Simulation summary

Calculations on near-interfacial C_i defect in an a-Al2O3/a-InGa3Zn2O8 stack (0.8 Å into the amorphous InGa3Zn2O8 from interface 2, bonded to 1 Ga + 2 O at charge +2, bonded to 1 Ga + 1 In + 1 O at charge 0) with TASK (remark: one site in one model; shallow levels aren't counted; includes a wider rearrangement of the stack) yield a stable charge state at the a-InGa3Zn2O8 VBM of 2 e and a most stable charge state when EF lies at the CBM of a-InGa3Zn2O8 of 0.00 e.